First-principles data

Ba$_{2}$MgZn$_{3}$Si$_{4}$ (space group P$\bar{4}$m2, no. 115), lithium atom occupying a zinc lattice site (LiZn) (4-fold site), 1 out of 12 / r2SCAN+SOC (remark: doubtful: it includes the strain energy of another functional's geometry) / substitution energy 0.2 eV
KSr$_{2}$RuO$_{5}$(0 1 0) slab (space group Immm, no. 71), 9.1 Å thin film / r²SCAN (remark: not the ground state) / net magnetic moment 0.3 μB/atom
In$_{7}$GaSe$_{6}$S$_{2}$ (space group P1, no. 1), neutral selenium monovacancy (VSe) (site 3 of 6), supercell of 32 atoms / HISS / calculated widest gap near the Fermi level 1.037 eV / calculated gap between filled and empty levels 1.037 eV
MnFe$_{7}$(1 0 0) slab (space group I4/mmm, no. 139), 9.9 Å thin film / GGA-PBEsol / density of states within about 0.2 eV of the Fermi level 1.131 states/eV per atom / spin polarisation near the Fermi level 20.85 % / largest spin moment on one atom 2.477 μB
Hf$_{2}$Zr$_{5}$C$_{7}$ (space group R$\bar{3}$m, no. 166), neutral hafnium monovacancy (VHf), supercell of 42 atoms / LDA / density of states within about 0.4 eV of the Fermi level 0.274 states/eV per atom
SrLa$_{4}$Te$_{5}$ (space group I4/mmm, no. 139) / HSE / calculated band gap 0.0 eV
Pd$_{5}$Se$_{8}$ (space group I$\bar{4}$m2, no. 119) / rev-vdW-DF2 / density of states within about 0.4 eV of the Fermi level 0.455 states/eV per atom
Ca$_{2}$YAu$_{3}$(0 1 0) slab (space group Cmmm, no. 65), 22.8 Å thin film / GGA-PBEsol / work function 3.0 eV
AuCu5 (space group Cmmm), (100) surface, 5.5 Å film / rMS-RPBEl (remark: doubtful: it includes the strain energy of another functional's geometry) / surface energy 1.5 J/m2
Ti$_{2}$NbRu$_{6}$Al$_{3}$ (space group C2/m, no. 12), neutral ruthenium monovacancy (VRu) (next to 4 Al, 1 Nb and 3 Ti), 24 atoms per supercell, pure elements as reference / optB88-vdW (remark: doubtful: it includes the strain energy of another functional's geometry) / formation energy 2.2 eV
RhAsS (space group P213), (110) surface, 8.1 Å film / GGA-PBEsol (remark: doubtful: the gap is so narrow that the bands may be crossed or inverted) / calculated band gap 0.0 eV; vs measured: bulk RhAsS (phase not stated): band gap = 1.2 eV
FrAu2As (space group P21/m), Si substituting for As, 1 in 8 / GGA-PBEsol / calculated widest gap near the Fermi level 0.508 eV / calculated gap between filled and empty levels 0.000 eV
Ta$_{5}$W$_{4}$Pt(1 1 0) slab (space group P4/mmm, no. 123), 6.9 Å thin film / r²SCAN / mean distance to the nearest neighbour 2.716 Å / distance between the film's outermost nuclei 4.553 Å / shortest distance between two atoms 2.686 Å
MnTa$_{2}$S$_{6}$ (space group C2/m, no. 12), nanosheet, 1-layer slab / PBEsol+DMFT / calculated band gap 0.0 eV
La2PdAu3Ge4 (space group P-4m2), Al substituting for Ge (site 2 of 3), 1 in 16 / r2SCAN+SOC / density of states within about 0.4 eV of the Fermi level 0.406 states/eV per atom
Ba$_{8}$Pt$_{3}$Pd$_{2}$(1 1 0) slab (space group C2/m, no. 12), 7.6 Å thin film / HSE (remark: doubtful: it includes the strain energy of another functional's geometry) / surface energy 0.4 J/m2